Calculated properties

According to DFT-r2SCAN, an In atom (bonded to 5 O; 3.39 Å from the defect) at an O vacancy holding one H (charge +1; as H on metal; the missing O was bonded to 3 In; nearest metals In at 2.0 Å, In at 2.3 Å, In at 2.3 Å, Zn at 3.0 Å and In at 3.4 Å) in a-In-Zn-O (cation ratio In:Zn = 5:1) (remark: not checked against measurements; a learned potential made the glass; without the cell's charged background, about 0.2 eV higher per unit of positive charge; with the core hole its sign may differ) has an initial-state ΔBE(In 1s) vs. the In mean in the defect-free film of 0.30 eV and an initial-state In 1s core-level binding energy shift relative to the same atom in the defect-free structure of 0.02 eV.
According to DFT-r2SCAN, an In atom (bonded to 5 O; 3.81 Å from the defect) at interstitial H (charge -1; as H on metal; nearest metals Zn at 1.7 Å, In at 1.8 Å, In at 2.6 Å, In at 3.3 Å and Ga at 3.7 Å) in amorphous In-Ga-Zn oxide (In:Ga:Zn = 3:2:1) (remark: not checked against measurements; a learned potential made the glass; usually not the lowest form at this charge; without the cell's charged background, about 0.2 eV higher per unit of positive charge; with the core hole its sign may differ) has an initial-state ΔBE(In 1s) vs. the In mean in the defect-free film of -0.41 eV and an initial-state In 1s core-level binding energy shift relative to the same atom in the defect-free structure of 0.08 eV.